DFT results

Crystal; Space group; Theory; Energy of formation [eV/atom]
Sr5LaSe6; C2/m; r²SCAN+rVV10; -2.34
AlGa₃Zn₄Ba₂; P4̄m2; r2SCAN; -0.35
FeLuCsS₃; Cmcm; r²SCAN+rVV10; -1.61
Ca6Bi2P; P21/c; r²SCAN+rVV10; -0.93
Al₄Rh₃Mn; Pmmm; r2SCAN; -0.92
Mg6Cu2Al; Immm; r2SCAN; -0.05
MoAgTl₂Cl₆; R3̄m; r²SCAN+U+rVV10; -1.12
Na3Ta2NbN6; C2/m; r2SCAN; -1.07
C₂₂H₂₀Ag₂F₆N₄O₆S₂; P1̄; r²SCAN+rVV10; -0.40
C₁₀H₄₀Mn₂N₁₀S₆Sn₂; P1̄; r²SCAN+rVV10; -0.30
IrPbAg₂Cl₈; P2/m; r²SCAN+rVV10; -0.86
FeNi₂GeO₆; P1; r²SCAN+U; -1.47